First-principles data

We ran HSE06 on the copper gallium tin selenide CuGaSnSe4 (space group I-4) (-2% equibiaxial strain in (001)) and found that its calculated smallest direct gap is 1.503 eV, its energy relative to the unstrained cell is 3.602 meV/atom and its mean in-plane stress, positive in tension is -1.087 GPa.

When A15 RhCr3 (space group Pm-3n) (-1% equibiaxial strain in (001)) is calculated with LDA, the density of states within about 0.2 eV of the Fermi level is 1.613 states/eV per atom.

When Pt2Cu3Al5 (space group P4/mmm) (+3.6% uniaxial strain along [110]) is calculated with r2SCAN-L, the density of states within about 0.2 eV of the Fermi level is 0.276 states/eV per atom.

We ran MEAM (force field) on intermetallic VPt3 (space group P6_3/mmc) and found that its bulk modulus is 284 GPa.